Ru(cyclo[C(CH(CH3)2)CHCHC(CH2)CHCH])(tmm) adsorbed on Ru(0001), tmm: trimethylenemethane by r2SCAN+rVV10//rev-vdW-DF2 (remark: the same calculation in rev-vdW-DF2 missed its lab check) → energy of formation from Ru(s), CH4(g) and H2(g) 10.91 eV
a-InGaZnO4 obtained at a quenching rate of 270 K ps⁻¹, O atom (bonded to 1 Ga and 3 Zn; 3.98 Å from the defect) at interstitial H (charge -1; as H on metal; nearest metals Zn at 1.7 Å, In at 1.9 Å, Ga at 2.9 Å, In at 3.1 Å and Ga at 3.5 Å) by LAK on r2SCAN geometries (remark: such values missed their lab check; a learned potential made the glass; usually not the lowest form at this charge; includes a lasting rearrangement of the glass) → ¹⁷O C_Q -3.09 MHz
hydrogen-terminated silicon (111) surface (one H per topmost atom) after uptake of 2.6 HCl per square nanometer, recoil ejection of H from the surface, one trajectory with 3.776 eV imparted along the outward normal to H lying 0.70 Å below the uppermost atom and held to the surface by 1 H-Si bond, 1.15 nm² surface cell at 0 K by r2SCAN molecular dynamics → magnetisation integrated within the H's atomic spheres at t = 2.12 fs 0.00 μB, magnetisation integrated within the H's atomic spheres at t = 4.94 fs 0.00 μB, magnetisation integrated within the H's atomic spheres at t = 9.27 fs 0.32 μB, magnetisation integrated within the H's atomic spheres at t = 15.63 fs 0.36 μB
hydroxylated m-ZrO2(-111) with 4.5 bridging OH/nm², reaction Mo(CO)6 → MoC6O6* (in which its C bonds to the surface's O), 1.33 nm² supercell, gas pressure 10 Pa by transition-state theory on rev-vdW-DF2//r2SCAN+rVV10 (remark: this method missed its lab check on sticking probabilities; with estimated vibrations) → log10(k/s⁻¹) from the adsorbed state at 250 °C 4.4
Si2CN4 (space group Aea2, no. 41), P-on-N substitution, site 8b, first coordination shell 1 × C, average site–C distance 1.21 Å by DFT-r2SCAN (remark: this charge state isn't settled) → minimum P–C interatomic distance in charge state -2 1.78 Å, Δr(P) from the lattice site, q = -2 0.54 Å
Si0.5Ge0.5(100)-2×1 capped with one H per dimer atom, etch step (*Si)SiF3 + HF(g) + H2O(g) → *SiH + H2O(g) + SiF4(g) (HF breaking the last Si-Si back bond, with H2O as the proton's relay; once the site has reacted with 2 HF), initial bond lengths of one Si at the site: Si–F 1.58, 1.59 and 1.59 Å, Si–Si 2.33 Å, 1.22 nm² surface cell by r2SCAN+rVV10 (remark: one random arrangement of the alloy) → silicon-fluorine distance in the transition-state geometry, for the bond that forms 1.62 Å, oxygen-hydrogen distance in the transition-state geometry, for the bond that forms 1.00 Å, silicon-hydrogen distance in the transition-state geometry, for the bond that forms 3.53 Å, fluorine-hydrogen distance in the transition-state geometry, for the bond that breaks 1.59 Å, oxygen-hydrogen distance in the transition-state geometry, for the bond that breaks 1.04 Å, Si–Si distance at the saddle point, bond broken by the reaction 2.93 Å
gas-phase reaction InH2(tBu) → InH2 + tBu by a collision-limit estimate on ωB97M-V//PBE0-D3(BJ) (remark: not checked against measurements) → log10 k_∞ (s⁻¹), upper bound, 200 °C -5.6, log10 k_∞ (s⁻¹), upper bound, 300 °C -1.5, log10 k_∞ (s⁻¹), upper bound, 400 °C 1.4
gas-phase reaction Ge(OH)2 → Ge(OH) + OH by r2SCAN-D4//PBE0-D3(BJ) (remark: not checked against measurements) → bond-breaking enthalpy at 298 K 438.8 kJ mol⁻¹
reaction Rh(EtCp)(chd)* → Rh(cyclo[CH2CHCHCHCHCH])(EtCp)* + H* on Rh(211), chd: 1,3-cyclohexadiene by harmonic transition-state theory on optB88-vdW//rev-vdW-DF2 (remark: the same calculation in rev-vdW-DF2 missed its lab check on barriers; further bonds break past the saddle) → decadic logarithm of the forward rate coefficient in s⁻¹ at 200 °C 7.9, decadic logarithm of the forward rate coefficient in s⁻¹ at 300 °C 8.8, decadic logarithm of the forward rate coefficient in s⁻¹ at 400 °C 9.5, base-10 logarithm of the reactive sticking coefficient at 300 °C 0.0
amorphous TiO2 with 4.1 OH per nm², reaction MoOF4 → MoOF3* + F*, 1.46 nm² cell, gas at 10 Pa by transition-state theory on HSE06-D3(BJ)//r2SCAN+rVV10 (remark: r2SCAN+rVV10 missed its lab check on sticking probabilities; a lower path may exist; one patch of a glass that a learned potential made; the product can fall back, so it assumes a further step that takes 1 s; with estimated vibrations) → lg(r_net / s⁻¹) per site, competing pathways excluded, T = 150 °C -1.1, lg(r_net / s⁻¹) per site, competing pathways excluded, T = 250 °C -2.6, lg(r_net / s⁻¹) per site, competing pathways excluded, T = 350 °C -4.4, lg(r_net / s⁻¹) per site, competing pathways excluded, T = 450 °C -5.8
gaseous AuMe(C2H4), name: (ethylene)(methyl)gold by ωB97X-D3(BJ) → charge on the Au atom from Hirshfeld population analysis (HPA) 0.23 e, q_Hirshfeld(CH₃) -0.27 e, total Hirshfeld charge of the C2H4 fragment 0.03 e
methylated a-SiO2 representing SiOCH, with surface densities of 2.8 nm⁻² for Si-CH3 and 1.4 nm⁻² for OH, reaction [C2H3O2]* + Ru(EtCp)(dmpd) → dmpd* + [C2H3O2]Ru(EtCp) (Ru(EtCp)(dmpd) = (2,4-dimethylpentadienyl)(ethylcyclopentadienyl)ruthenium) at a full inhibitor layer of acetic acid (bound by AcOH + OH* → C2H3O2* + H2O; 0.7 per nm²), 1.45 nm² supercell, gas pressure 10 Pa by transition-state theory on r2SCAN+rVV10 (remark: not checked against measurements; a higher saddle may lie on the way; from a constrained structure, not a true saddle; one patch of a glass that a learned potential made; the slab may have a lower form; with estimated vibrations) → lg(r_net / s⁻¹) per site, competing pathways excluded, T = 150 °C -42.6, lg(r_net / s⁻¹) per site, competing pathways excluded, T = 250 °C -34.8, lg(r_net / s⁻¹) per site, competing pathways excluded, T = 350 °C -29.5
the aqueous cleavage of the In-As bond of In(OH)2(H2O)-AsH2 (a cluster model of InAs) by HBr, 3 further explicit waters, etchant at 1 mol/L, its parts already together, a path on which the metal first binds the new group by DLPNO-CCSD(T)/CBS//B3LYP-D4 plus ωB97M-V/SMD solvation (remark: this method missed its lab check; includes the metal's uptake of water; the metal may hold too few waters) → ΔG(separated reactants → product complex) at 25 °C -17.9 kJ mol⁻¹
dysprosium-doped wurtzite AlN (4.17% of cation sites), cell and ions relaxed to zero stress, one Al46Dy2N48 SQS cell, single ferroelectric domain by DFT-HSE06 (remark: the same calculation in r2SCAN+rVV10 missed its lab check) → piezoelectric charge constant d33 6.1 pm/V, piezoelectric charge constant d31 -2.5 pm/V, piezoelectric charge constant d15 -3.0 pm/V, thin-film piezoelectric coefficient d33,f along c, substrate-clamped 4.48 pm/V
gas-phase dissociative electron attachment e⁻ + InEtCl → InEt + Cl⁻ by r2SCAN-D4//ωB97X-D3(BJ) (remark: not checked against measurements) → E_th (thermochemical, 0 K) -0.43 eV
SiMe2Cl2 adsorbed on bare cubic TaN(100), distorted, intact molecule, surface coverage 0.65 nm^-2 by rev-vdW-DF2 (remark: partly dissociated, with a bond stretched by over 18%; the thin slab distorts; the surface is metastable, as it has a lower form; at best metastable, as a reacted form is lower in r2SCAN+rVV10) → shortest Cl_ads–Ta_surf bond distance 2.54 Å